orthorhombic Ag2FeSnSe4 (Pmn21, No. 31) was studied in r2SCAN+rVV10, where its E above hull equals 46 meV/atom, its cohesive energy (E_coh) equals 3.47 eV per atom, its mass per unit volume equals 5.67 g cm⁻³ and its SOC-corrected formation energy equals -0.279 eV per atom. In the lab, Ag2FeSnSe4 (phase not stated) shows a formation enthalpy of -252.4 kJ/mol (298 K, EMF of galvanic cells).
Within r2SCAN+U, trigonal Ti2V4O9 (P-3c1, No. 165) is found to have an E above hull of 0.0 meV/atom and a mass per unit volume of 4.77 g cm⁻³.
orthorhombic LaO(O2) (Cmcm, No. 63) was studied in DFT (r2SCAN), where its E above hull equals 59 meV/atom, its cohesive energy (E_coh) equals 5.42 eV per atom and its mass per unit volume equals 5.76 g cm⁻³.
monoclinic C4H3AgN2O (P21/c, No. 14) was studied in r2SCAN+rVV10, where its E above hull equals 249 meV/atom, its cohesive energy (E_coh) equals 4.98 eV per atom and its mass per unit volume equals 3.13 g cm⁻³.